DFT results

crystal  symmetry  system  method  average nearest-neighbor distance ⟨dNN⟩ [Å]  Si-site bond length averaged over the 4 nearest neighbours [Å]
Hf₂ZrSiO₈  P4̄m2  on the lattice of Hf2ZrTiO8  DFT (PBEsol)  2.000  1.941